Calculated properties

At the r2SCAN+rVV10 level, a surface Ir atom (bonded to H and 9 Ir; 1.2 Å below the adsorbate-free surface's top heavy atom) beside reacted CH2 (split into CH (on Ir and O) and H (on Ir)) on Ir(111), with a quarter layer of O in fcc hollows (2×2) (coverage 0.98 per nm²) (remark: other products may be lower) shows a bond distance R(Ir–H) of 1.59 Å, a minimum Ir–Ir bond length of 2.69 Å and an Ir-Ir bond length (max) of 2.74 Å.